1. K6GeO4(SO4) in P2_1, no. 4: HSE06 hybrid DFT net magnetic moment μ 0.00 Bohr magnetons per atom